DFT results

1. Sr$_{2}$MnGe$_{2}$O$_{7}$ melilite, N at the O position (site 2 of 3), substituted fraction x = 1/28: HSE06 hybrid DFT (remark: doubtful: it includes the strain energy of another functional's geometry) substitutional energy 5.6 eV
2. Sr$_{2}$V$_{2}$O$_{7}$ (110) (space group No. 12), 17.6 Å thick film: LDA+U conduction band minimum below the vacuum level 2.8 eV
3. TlPbBr$_{3}$ (110) (space group No. 63), 12.4 Å thick film: HSE06 hybrid DFT nearest-neighbor distance averaged over all atoms 2.977 Å, distance between the top and bottom atomic planes of the slab 11.16 Å, shortest interatomic distance 2.804 Å
4. La2YScO6 (space group R3): DFT (PBEsol) E$_{f}$ -3.5 eV per atom
5. Mo$_{2}$GaC MAX phase, B at the C position, substituted fraction x = 1/8: r2SCAN meta-GGA unit-cell parameter a 3.067 Å, unit cell dimension c 13.04 Å, ⟨d⟩ from the doped site to its 6 NNs 2.150 Å, atomic volume change ΔΩ/Ω$_{0}$ 0.321 %
6. SrCaInN (space group Cmcm), (001) surface, 4.9 Å film: DFT (PBEsol) calculated E$_{gap}$ 0.0 eV
7. CdHg3Se2Te2 (space group R3m), (11-20) surface, 8.9 Å film: DFT-LDA conduction band minimum below the vacuum level 4.5 eV
8. CoNiCu (space group No. 99): DFT (PBEsol) unit-cell parameter a 2.448 Å, unit cell dimension c 10.72 Å, calculated density 9.362 g/cc, nearest-neighbor distance averaged over all atoms 2.441 Å, shortest interatomic distance 2.428 Å
9. perovskite KTaO$_{3}$, Ga at the Ta position, substituted fraction x = 1/8: DFT-LDA (remark: doubtful: the moment doesn't fit the electron count, so bands are partly filled on this k-mesh) total spin magnetic moment of the cell 1.333 μB, largest on-site spin moment 0.111 μB
10. AgBrCl, isolated sheet: BEEF-vdW average DOS within approximately ±0.4 eV of the Fermi level 0.783 states/eV per atom
11. IrRh2Zn (space group I-4m2): PET-OMAD-S (machine-learned potential) (remark: without LO-TO splitting) highest-frequency Γ mode without LO–TO splitting 237 cm⁻¹
12. KNa$_{2}$AsO$_{4}$ (space group No. 121): DFT (PBEsol) mean atomic volume 15 Å^3/atom
13. Y$_{2}$ZrN$_{3}$ (space group No. 139): r2SCAN meta-GGA unit-cell parameter a 3.384 Å, unit cell dimension c 14.30 Å
14. Cs4Al4AsTe7 (space group P1), middle pair: r2SCAN meta-GGA total spin magnetic moment of the cell 2 μB, largest on-site spin moment 0.410 μB, binding energy E$_{b}$ of the defect pair (negative for attraction) 0.032 eV
15. 1T-PdTe$_{2}$, In at the Pd position, substituted fraction x = 1/9: rMS-RPBEl (remark: doubtful: it includes the strain energy of another functional's geometry) substitutional energy 1.3 eV
16. InGaNAs (space group Cm), (010) surface, 5.5 Å film: HSE06 hybrid DFT (remark: doubtful: it includes the strain energy of another functional's geometry) E$_{surf}$ 0.4 J/m²